Simulation summary

Crystal & Space group & Case & Theory & Remark & Result \\
\hline
Al$_3$As$_2$Sb & Imm2, no. 44 & +2.25% shear strain between [100] and [001] & PBE & - & harmonic average of the effective mass of holes over crystal directions 0.205 mₑ; elastic strain energy 1.801 meV atom⁻¹; shear stress 1.010 GPa \\
Ge$_3$N$_4$ & I-43d, no. 220 & -0.75% biaxial strain in the (110) plane & PBE & doubtful & harmonic average of the effective mass of holes over crystal directions 1.540 mₑ \\
KLaNBr & R3m, no. 160 & - & PBEsol & doubtful & harmonic average of the effective mass of holes over crystal directions 1.416 mₑ \\
MgAl2SiO6 & P-3m1 & +1.5% biaxial strain in the (0001) plane & LDA (VWN) & - & harmonic average of the effective mass of holes over crystal directions 1.251 mₑ \\
BaPbHfZrO$_6$ & I-4, no. 82 & - & r2SCAN & - & harmonic average of the effective mass of holes over crystal directions 1.180 mₑ \\
Li$_2$TaNbO$_6$ & Pmm2, no. 25 & - & PBEsol & doubtful & harmonic average of the effective mass of holes over crystal directions 1.681 mₑ \\
GeSc4Te7 & P-3m1 & - & PBEsol & - & harmonic average of the effective mass of holes over crystal directions 0.340 mₑ \\
CaAg$_2$ZrTe$_4$ & Cmm2, no. 35 & - & PBE & doubtful & harmonic average of the effective mass of holes over crystal directions 0.224 mₑ \\
MgCdPb$_2$O$_4$ & Pm, no. 6 & +1.8% shear strain between [001] and [010] & PBE & doubtful & harmonic average of the effective mass of holes over crystal directions 2.774 mₑ \\
SnGeSi2O8 & P3m1 & - & PBE & doubtful & harmonic average of the effective mass of holes over crystal directions 2.444 mₑ \\
GaAlO$_3$ & R3c, no. 161 & - & AM05 & - & harmonic average of the effective mass of holes over crystal directions 1.536 mₑ \\
Al$_5$GaAs$_4$Sb$_2$ & P1, no. 1 & +1% biaxial strain in the (100) plane & LDA & doubtful & harmonic average of the effective mass of holes over crystal directions 0.147 mₑ \\
In$_2$B$_3$N$_3$P$_2$ & Cm, no. 8 & at 5 GPa & PBE & - & harmonic average of the effective mass of holes over crystal directions 0.604 mₑ \\
ordered Ga$_{0.8}$Al$_{0.2}$As & I-4, no. 82 & - & PBEsol & - & harmonic average of the effective mass of holes over crystal directions 0.102 mₑ \\
MoWTe4 & P-6m2 & - & r2SCAN+rVV10 & doubtful & harmonic average of the effective mass of holes over crystal directions 0.538 mₑ \\
In$_4$TeSe$_2$S & P3m1, no. 156 & - & PBE+D3(BJ) & doubtful: the gap is so narrow that the bands may be inverted & harmonic average of the effective mass of holes over crystal directions 0.175 mₑ \\
CdZn3Te4 & P3m1 & +2.4% biaxial strain in the (0001) plane & LDA & - & harmonic average of the effective mass of holes over crystal directions 0.184 mₑ \\
SnGe3Si2N8 & Pm & -0.8% uniaxial strain along [010] & PBEsol & doubtful & harmonic average of the effective mass of holes over crystal directions 1.722 mₑ \\
ordered In$_{1.5}$Ga$_{0.5}$O$_3$ & R3, no. 146 & - & r2SCAN+rVV10 & doubtful & harmonic average of the effective mass of holes over crystal directions 1.637 mₑ \\
Zn$_6$SeTe$_5$ & P3m1, no. 156 & - & optB88-vdW & - & harmonic average of the effective mass of holes over crystal directions 0.217 mₑ \\
Ga$_2$Se$_3$ & P6$_1$22, no. 178 & at 6 GPa & RPBE & - & harmonic average of the effective mass of holes over crystal directions 0.562 mₑ \\
Li2BiNbO6 & R-3 & - & PBE+U & - & harmonic average of the effective mass of holes over crystal directions 2.010 mₑ \\
Li$_4$NCl & R-3m, no. 166 & -2% biaxial strain in the (0001) plane & PBE & doubtful & harmonic average of the effective mass of holes over crystal directions 0.985 mₑ \\
WMoS$_2$Se$_2$ & Pm, no. 6 & +3% biaxial strain in the (001) plane & LDA & - & harmonic average of the effective mass of holes over crystal directions 0.638 mₑ \\
Pb$_3$Zr$_2$O$_7$ & I4/mmm, no. 139 & at 12 GPa & mBJ & - & harmonic average of the effective mass of holes over crystal directions 0.590 mₑ \\
PbHgTe$_2$ & P3m1, no. 156 & - & LDA & doubtful: the gap is so narrow that the bands may be inverted & harmonic average of the effective mass of holes over crystal directions 0.386 mₑ \\
ordered Mg$_{0.5}$Zn$_{0.5}$Se & R3m, no. 160 & - & WC & - & harmonic average of the effective mass of holes over crystal directions 0.324 mₑ \\
TiRuTe & F-43m, no. 216 & on the lattice of TiFeTe & r2SCAN & - & harmonic average of the effective mass of holes over crystal directions 0.584 mₑ; Hill-averaged shear modulus G$_H$ 75.07 GPa; Young's modulus (Voigt–Reuss–Hill average) 206.1 GPa; elastic constant C$_{11}$ 371.8 GPa; elastic constant C$_{12}$ 219.1 GPa \\
ordered MoS$_{1.5}$Te$_{0.5}$ & Imm2, no. 44 & - & PBE+D3(BJ) & - & harmonic average of the effective mass of holes over crystal directions 0.826 mₑ \\
tetragonal perovskite PbTiO$_3$ & - & -1% biaxial strain in the (110) plane & PBE & doubtful: it relaxed to a cell whose proportions differ from the given one's by over 8% & harmonic average of the effective mass of holes over crystal directions 0.538 mₑ; elastic strain energy 1.488 meV atom⁻¹; average in-plane stress (tensile positive) -1.710 GPa \\
NaInI$_2$O$_6$ & Pc, no. 7 & -0.75% biaxial strain in the (001) plane & PBEsol & doubtful & harmonic average of the effective mass of holes over crystal directions 1.294 mₑ \\
Cs$_2$Sn$_2$Cl$_3$Br$_3$ & Pmm2, no. 25 & - & MS2 & - & harmonic average of the effective mass of holes over crystal directions 0.122 mₑ \\